DFT results

Q: What does PBEsol give for the (100) surface of Nb2CN [Imm2] (7.4 Å film)?
A: The work function Φ is 4.04 eV.

Q: What does HSE06 give for Ti replacing Sc in Ba3Sc2ZrO9 [P-3m1] (1 in 4)?
A: The electronic density of states near the Fermi level (within about 0.4 eV) is 0.276 states/eV per atom, the spin polarization near EF is -84.43 %, the total magnetization of the cell is 3 μ_B and the largest atomic spin magnetic moment is 0.443 μ_B.

Q: What does r2SCAN give for a (100)-oriented surface of CoNbGe2 [P4/nmm] (5.5 Å film)?
A: The work function Φ is 4.60 eV.

Q: What does r2SCAN give for a (10-11)-oriented surface of EuCd2Sb2 [P-3m1] (10.7 Å film)?
A: The largest atomic spin magnetic moment is 6.965 μ_B.

Q: What does LDA give for a neutral In-on-Sc antisite defect (site 2 of 2) in Sc2In3GaN6 [Pm] (24-atom cell, from the pure elements) (remark: doubtful: it includes the strain energy of another functional's geometry)?
A: The E_form is 4.32 eV.

Task: estimate the GAM result for a neutral Ru-on-Mo antisite in WMo2Ru5 [Fmm2] (32-atom cell, from the pure elements) (remark: doubtful: it includes the strain energy of another functional's geometry).
Answer: E_form -0.30 eV

Task: estimate the r2SCAN+SOC result for Mo replacing Y in tetragonal YC2 [I4/mmm] (1 in 16).
Answer: electronic density of states near the Fermi level (within about 0.4 eV) 0.243 states/eV per atom

Task: estimate the r2SCAN result for a (100)-oriented surface of BaCuSF [P4/nmm] (4.0 Å film).
Answer: electron affinity 2.26 eV

Q: What does EAM (force field) give for the (11-20) surface of Fe3Ni5 [R3m] (4.9 Å film)?
A: The specific surface energy is 1.87 J m⁻².

Task: estimate the PBEsol+SOC result for Zn replacing Cu in UAuCu4 [F-43m] (6.25% Zn) (remark: not the ground state).
Answer: electronic density of states near the Fermi level (within about 0.4 eV) 1.115 states/eV per atom, total magnetization of the cell 4.313 μ_B, largest atomic spin magnetic moment 1.160 μ_B and maximum absolute local orbital moment 2.362 μ_B

Q: What does r2SCAN give for the (11-20) surface of ZrAuGa [P-6m2] (6.5 Å film)?
A: The specific surface energy is 1.77 J m⁻².

Q: What does PBEsol give for Ti2Nb2Mo2CoCu [P-4m2]?
A: The ρ is 8.333 g/cm³, the mean NN distance is 2.671 angstrom, the mean separation ⟨d⟩ between cobalt and its 8 closest neighbors is 2.666 angstrom and the mean separation ⟨d⟩ between copper and its 8 closest neighbors is 2.698 angstrom.

Q: What does r2SCAN give for Se replacing Sb (site 2 of 7) in ordered AlAs0.125Sb0.875 [P3m1] (1 in 21) (remark: doubtful)?
A: The substitution energy E_sub is -0.02 eV.

Task: estimate the r2SCAN result for a neutral Mg vacancy in MgRhPdGa [F-43m] (32-atom cell).
Answer: mean radial shift ⟨Δr⟩ of the defect's first neighbours (negative if inward) -0.047 angstrom and maximum displacement of a host atom from its unrelaxed position 0.056 angstrom

Task: estimate the PBEsol result for Mn replacing Ta (site 1 of 4) in ordered Ta1.6Nb0.4C [P-1] (1 in 16).
Answer: substitution energy E_sub 1.64 eV

Task: estimate the HSE06 result for S substituting for Cr in C40 CrSi2 [P6222] (1 in 9) (remark: doubtful: it includes the strain energy of another functional's geometry).
Answer: substitution energy E_sub 4.47 eV

Task: estimate the r2SCAN+rVV10 result for a neutral missing O atom (site 1 of 6) in HfTi2O6 [P1] (36-atom cell).
Answer: computed widest DOS gap near the Fermi level EF 2.714 eV and computed E_LUMO − E_HOMO 0.336 eV

Q: What does r2SCAN give for a (110)-oriented surface of TiCrIrZn [F-43m] (10.7 Å film) (remark: doubtful)?
A: The work function Φ is 4.56 eV.

Q: What does HSE06 give for NbW3 [Immm]?
A: The average volume per atom is 16.2 Å³ per atom.

Q: What does PBEsol+SOC give for Ti3VN4 [Pm-3m] (remark: doubtful: it includes the strain energy of another functional's geometry)?
A: The ΔH_mix relative to TiN (Fm-3m) and VN (Fm-3m) is 15.58 meV/atom.

Q: What does PBEsol give for GaGe3C3N [Pm]?
A: The Debye temperature ΘD from the average sound velocity is 700.3 K.

Q: What does MS0 give for a (100)-oriented surface of TaIr5 [Cmmm] (7.7 Å film) (remark: doubtful: it includes the strain energy of another functional's geometry)?
A: The specific surface energy is 3.60 J m⁻².

Task: estimate the LDA result for a (100)-oriented surface of Ti3Al [Pmmn] (9.2 Å film).
Answer: electronic density of states near the Fermi level (within about 0.2 eV) 1.317 states/eV per atom

Task: estimate the vdW-DF2 result for Ru2Ag3Cu3 [C2/m].
Answer: electronic density of states near the Fermi level (within about 0.4 eV) 0.748 states/eV per atom